First-principles data

| formula | symmetry | case | theory | remark | result |
|---|---|---|---|---|---|
| reaction Me-amd* → CH3NC(CH3)NCH2* + H* on Co/Si-terminated CoSi(100) | - | Me-amd: N,N'-dimethylacetamidinate | r2SCAN+rVV10//rev-vdW-DF2 | not checked against measurements; the slab's lower magnetic state isn't used | Δ_rE for separately adsorbed species 0.42 eV |
| a-InGaZnO4 | - | Ga atom (bonded to 5 O; 3.53 Å from the defect) at an O vacancy holding one H (charge +1; as H on metal; the missing O was bonded to 2 In, 1 Ga and 1 Zn; nearest metals Ga at 2.0 Å, In at 2.3 Å, Zn at 2.3 Å, In at 2.4 Å and Zn at 3.3 Å) | r²SCAN | not checked against measurements; a learned potential made the glass; without the cell's charged background, about 0.2 eV higher per unit of positive charge; with the core hole its sign may differ | initial-state ΔBE(Ga 1s) vs. the Ga mean in the defect-free film -0.19 eV; defect-induced initial-state shift in the Ga 1s binding energy of the same atom 0.14 eV |
| gaseous Hf(SiMe3)(OMe)3 | - | name: trimethoxo(trimethylsilyl)hafnium | ωB97X-D3(BJ) | - | vibrational zero-point energy 6.423 eV |
| ruthenium (0001) bearing a complete H adlayer in the fcc positions | - | C atom (bonded to 3 H and C; one of 2 alike) of intact adsorbed 3-hexyne, θ = 0.99 nm⁻² | r2SCAN+rVV10 | at best metastable, as a reacted form is lower; a bond of the surface opens | C–H bond length 1.09 angstrom; C–C bond length 1.53 angstrom; Δz above the uppermost heavy atom of the adsorbate-free surface 3.6 angstrom |
| gas-phase dissociative ionization e⁻ + Si(OH)(OEt)2 → Si(OEt)2⁺ + OH + 2 e⁻ | - | - | B2GP-PLYP-D3(BJ)//ωB97X-D3(BJ) | not checked against measurements | thermochemical onset at 0 K 11.59 eV |
| ordered Hf0.5Zr0.5O2 | P2_1 | Cu_Zr defect, chemically ordered alloy | r²SCAN | - | nearest-neighbour Cu–O distance, charge state +3 1.81 angstrom; Cu off-site displacement, q = +3 0.80 angstrom; nearest-neighbour Cu–O distance, charge state +2 1.84 angstrom; Cu off-site displacement, q = +2 0.54 angstrom; nearest-neighbour Cu–O distance, charge state +1 1.93 angstrom; Cu off-site displacement, q = +1 0.46 angstrom |
| Mo-doped nonpolar orthorhombic HfO2 (Pbcn) with 6.25% Mo and 3.12% compensating vacancies, both as fractions of the cation sites | - | fully relaxed, single Hf29Mo2O64 SQS | GGA-PBEsol | not checked against measurements | total energy difference with respect to the polar Pca2_1 polymorph 43.4 meV per formula unit |
| complex formed between MoOCl3 and SiH3 prior to the gas-phase abstraction yielding MoOCl2 and SiH3Cl | - | triplet spin state | r2SCAN-D4//ωB97X-D3(BJ) | not checked against measurements | ΔH(298 K) relative to separated reactants -9.9 kJ/mol |